Computed values

At the r2SCAN level, K2Hg(BrO3)2(NO3)2 in Pnnm (remark: has imaginary modes) shows a most negative vibrational frequency of the lattice of -85 1/cm, an upper limit of the phonon spectrum of 1505 1/cm and a highest LO phonon frequency at Γ of 1505 1/cm. According to r²SCAN+U, CoDyO₃ in Pnma (for T = 600 K) has a median mean free path Λ of thermal energy carriers of 32 nm, a median phonon group velocity (heat-carrying modes) of 3.1 km/s and a thermal-conductivity-weighted median phonon lifetime of 7.8 ps. According to r²SCAN+SOC, electrons in Er2O2Se in P-3m1 has a 600 K Seebeck coefficient when doped to 1e+18 carriers per cubic centimeter of -597 μV/K, a 600 K Seebeck coefficient when doped to 1e+19 carriers per cubic centimeter of -400 μV/K, a 600 K Seebeck coefficient when doped to 1e+20 carriers per cubic centimeter of -212 μV/K and a 600 K Seebeck coefficient when doped to 1e+21 carriers per cubic centimeter of -73 μV/K. According to r²SCAN+U and PBEsol+U, Pd₃Rb₂S₆U in Fmmm has an ε_inf of 6.74, an ε0 − ε∞ of 6.89, a real part of the refractive index of 2.60, a refractive index anisotropy (Δn) of 0.713, a normal-incidence reflectivity from ε∞ of 0.197 and an electronic polarizability of 48.0 Å³ per formula unit. At the r2SCAN level, Au₂BaF₈ in I4̄ shows a second-order elastic constant C11 of 37.5 GPa, a second-order elastic constant C12 of 21.5 GPa, a second-order elastic constant C13 of 18.8 GPa, a second-order elastic constant C33 of 24.9 GPa, a second-order elastic constant C44 of 8.9 GPa and a second-order elastic constant C66 of 11.6 GPa. At the r²SCAN+SOC level, Ca3BN3 in P4/mmm (remark: The undoped crystal's own electrons and holes change the coefficient by 10 μV/K or more up to 10¹⁸ per cm³ at 900 K, and the second set's often at heavier doping and lower temperature too. Those values hang on the gap, and on giving electrons and holes the same relaxation time. r2SCAN usually makes a gap too narrow. HSE06 gives these bands a gap of 1.32 eV) shows an intrinsic conductivity per unit relaxation time (σ/τ) at T = 600 K of 0.0014 ×10¹⁸ per Ω m s and an intrinsic conductivity per unit relaxation time (σ/τ) at T = 900 K of 0.039 ×10¹⁸ per Ω m s. According to HSE06+SOC, electrons as charge carriers in Ag₆F₈Mg in R3̄ has a 600 K Seebeck coefficient when doped to 1e+18 carriers per cubic centimeter of -496 μV/K, a 600 K Seebeck coefficient when doped to 1e+19 carriers per cubic centimeter of -300 μV/K and a 600 K Seebeck coefficient when doped to 1e+20 carriers per cubic centimeter of -125 μV/K. At the r²SCAN+SOC level, electrons as charge carriers in Cl₆Rb₃Sc in Fm3̄m shows a (PF/τ)_max (300 K) of 17 ×10¹⁰ W/(m K² s), a (PF/τ)_max (600 K) of 16 ×10¹⁰ W/(m K² s) and a (PF/τ)_max (900 K) of 14 ×10¹⁰ W/(m K² s).